DFT results

| crystal | symmetry | theory | energy of mixing from Sc2Rh3Sn2 and Sc2Co3Sn2 in the R3m structure [meV/atom] |
|---|---|---|---|
| Sc2Co2RhSn2 | Cm | PET-OMat-S (machine-learned potential) | 5.650 |